DFT results

Y3Sc2AlN6 in P3m1, no. 156, P3m1-ordered, unlike-pair fraction 7% by GGA-PBEsol (remark: doubtful: it includes the strain energy of another functional's geometry) => energy relative to the P3m1 ordering with 29% unlike pairs 13.24 meV/atom